According to EAM (force field), Ti3Mo [Fm-3m] (remark: doubtful: the cell and its end members may not have kept one structure) has an energy of mixing from Mo and Ti in the Im-3m structure of 9.645 meV/atom.